Within PBE, V2Pt (space group P-62m, #189) is found to have a net moment of 0.00 μB per atom.